Calculations on interstitial silver in beta-silicon nitride (space group P63/m, hexagonal) (charge -2, spin 1/2, about Cs symmetry, nucleus: Ag with 6 N at 2.55 to 2.89 Å and 5 Si at 2.63 to 2.92 Å, part of the defect, 2.7 Å from the atom with the most spin) with HSE06 hybrid DFT (remark: transition-metal guests' couplings missed their lab check; this charge is never the stable one) yield an anisotropic ¹⁰⁷Ag hyperfine constant b (A_∥ = a + 2b) of 2.84 MHz.